DFT results

BrCsI2Pb (space group P4/mmm, tetragonal); PET-OMat-S+D3(BJ) (machine-learned potential); E − E(Pmmm): -8.01 meV atom⁻¹